Computed values

Crystal; Space group; Method; Result
MgHfCu4; F-43m; DFT (r2SCAN); "elastic constant (C11) 202 GPa; elastic constant (C12) 99.2 GPa; elastic constant (C44) 78.0 GPa"
C13H14Cl2CoN2; P21/m; r²SCAN+rVV10; elastic constant (C46) -0.9 GPa